First-principles data

Within r2SCAN meta-GGA, an H atom (neighbours Ga at 1.65 Å (which has 4 O), In at 2.29 Å (5 O); nearest O at 2.63 and 2.63 Å) at an O vacancy holding one H (charge 0; as H on metal; the missing O was bonded to 2 In and 2 Ga; nearest metals Ga at 2.0 Å, Ga at 2.0 Å, In at 2.5 Å, In at 2.5 Å and In at 3.5 Å) in amorphous phase of In-Ga-Zn-O with 2:3:1 cation stoichiometry (remark: a learned potential made the glass; this form is never the stable one in HSE06) is found to have a net s spin on the atom (in its PAW sphere) of 0.024 electrons.
An In atom (neighbours O at 2.01, 2.05, 2.18 and 2.28 Å; nearest metal Ga at 2.94 Å; 5.08 Å from the defect) at an O vacancy holding one H (charge 0; as H on metal; the missing O was bonded to 2 Ga and 1 Zn; nearest metals Ga at 1.7 Å, Zn at 2.0 Å, Ga at 2.3 Å, Zn at 3.0 Å and Zn at 3.4 Å) in amorphous InGaZnO₄ with a low mass density of 5.24 g cm⁻³ was studied in r2SCAN meta-GGA (remark: a learned potential made the glass; it may ionize in a larger cell; this form is never the stable one in HSE06), where its net s spin on the atom (in its PAW sphere) equals 0.049 electrons, its net p spin on the atom (in its PAW sphere) equals 0.051 electrons and its net d spin on the atom (in its PAW sphere) equals 0.019 electrons.
Within r2SCAN meta-GGA, an H atom (neighbours Zn at 1.69 Å (which has 3 O), Ga at 1.70 Å (3 O); nearest O at 2.59 and 2.82 Å) at an O vacancy holding one H (charge 0; as H on metal; the missing O was bonded to 2 Ga and 2 Zn; nearest metals Zn at 1.8 Å, Ga at 2.1 Å, Zn at 2.6 Å, Ga at 2.8 Å and Zn at 3.1 Å) in amorphous GaZnO_x (Ga/Zn = 1/1) (remark: a learned potential made the glass; it may ionize in a larger cell; this form is never the stable one in HSE06) is found to have a net s spin on the atom (in its PAW sphere) of 0.003 electrons.
Within HSE06 on r2SCAN geometries, a Ga atom (neighbours O at 1.88, 1.92, 1.96 and 1.97 Å; H at 1.68 Å; nearest metal Zn at 2.78 Å; 1.68 Å from the defect) at an O vacancy with one H 2.3 Å away (charge 0; as H on metal; the missing O was bonded to 3 Ga; the metals nearest to the vacant site are Ga at 1.8 Å, Ga at 2.0 Å, Ga at 2.2 Å, Ga at 3.1 Å and Zn at 3.4 Å) in amorphous GaZnO_x (Ga/Zn = 5/1) (remark: a learned potential made the glass; this form is never the stable one in HSE06) is found to have a net s spin on the atom (in its PAW sphere) of -0.002 electrons, a net p spin on the atom (in its PAW sphere) of 0.004 electrons and a net d spin on the atom (in its PAW sphere) of 0.006 electrons.